Computed values

With r2SCAN meta-GGA, we obtain for a Co atom occupying a Ga lattice site in monoclinic Ga$_{2}$O$_{3}$ (6-fold O-coordinated Ga site, mean distance 2.00 Å, total magnetic moment 0 μB for q = 0 and 1 μB for q = -1, metastable configuration for q = -1) (remark: the spin is unsure; a lower electronic state was found; the host also self-traps holes; such values missed their lab check) an emission width at 0 K (hole capture at charge -1) of 0.59 eV. With HSE06 hybrid DFT, we obtain for substitutional Tc in diamond cubic Si in Fd$\bar{3}$m (net spin moment: 2 μB for charge +1, 1 μB for charge 0) (remark: such values missed their lab check) an emission width at 0 K (electron capture at charge +1) of 0.13 eV.